r2SCAN predicts that InGaAl4N6 (Cm) (remark: doubtful: it includes the strain energy of another functional's geometry) has a formation energy of -1.2 eV atom⁻¹.
r2SCAN predicts that W2GeSi3 (Aem2) has a formation energy of -0.2 eV atom⁻¹.
PET-OMAD-S (machine-learned potential) predicts that InNbC<sub>2</sub> (P6<sub>3</sub>mc, #186) has a formation energy of 0.6 eV atom⁻¹.
PBEsol gives Cd2WGeO6 (R3) a formation energy of -1.5 eV atom⁻¹.
LDA predicts that AlBNP (P-6m2) has a formation energy of -0.6 eV atom⁻¹.
PET-OMAD-S (machine-learned potential) gives ordered Mo<sub>0.5</sub>W<sub>0.5</sub>SSe (P3m1, #156) (remark: doubtful: it includes the strain energy of another functional's geometry) a formation energy of -0.8 eV atom⁻¹.
PBEsol+D3(BJ) predicts that LaAgSTe (P2<sub>1</sub>/c, #14) has a formation energy of -1.4 eV atom⁻¹.
PBE+D3(BJ) predicts that a two-dimensional crystal of PbHgBr<sub>4</sub> (remark: doubtful: it includes the strain energy of another functional's geometry) has a formation energy of -0.8 eV atom⁻¹.